Computed values

| formula | system | theory | remark | core-level Hf 4f7/2 binding-energy shift (relative to the substrate's own line) [eV] |
|---|---|---|---|---|
| (-111)-oriented monoclinic HfO2 with a hydroxylated surface holding 2.3 terminal OH, 2.3 bridged OH and 2.3 H2O per square nanometre | surface Hf atom (bonded to 6 O, and to O of the adsorbate; 2.0 Å below the adsorbate-free surface's top heavy atom) beside intact adsorbed EtOH, 0.76 nm⁻² coverage | HSE06 ΔSCF on r²SCAN+rVV10 geometries | its lab check passed, but had no case like this; less sure for a transition metal in a compound | 0.29 |